r2SCAN+U predicts that Li₆CoO₄ [P4₂/nmc, No. 137] has an rms vibrational amplitude of lithium in the c direction at 298 K of 0.098 angstrom, a root mean square atomic displacement (Li, ⊥ c, 298 K) of 0.102 angstrom, an rms vibrational amplitude of cobalt in the c direction at 298 K of 0.082 angstrom, a root mean square atomic displacement (Co, ⊥ c, 298 K) of 0.071 angstrom, an rms vibrational amplitude of oxygen in the c direction at 298 K of 0.078 angstrom and a root mean square atomic displacement (O, ⊥ c, 298 K) of 0.079 angstrom.

r2SCAN+U gives ferrous pyrophosphate [P2₁/c, No. 14] a root mean square displacement (RMSD) of O along the crystallographic a axis at 298 K of 0.104 angstrom, a √⟨u_b²⟩ of O at 298 K of 0.105 angstrom and an rms vibrational amplitude of oxygen in the c direction at 298 K of 0.112 angstrom.